First-principles data

Task: estimate the PBEsol result for Mg3Al2Pb10S15 (Cm) (far pair) (remark: doubtful: the cells may differ in a second way, such as a distortion that only some of them made, so their differences needn't come from the stated change).
Answer: pair association energy (negative favors association) 0.065 eV

Q: What does HSE06 give for the (100) surface of ordered Hf0.2Ti0.8C (C2/m, No. 12) (8.9 Å thick film)?
A: The E_vac − EF is 4.01 eV.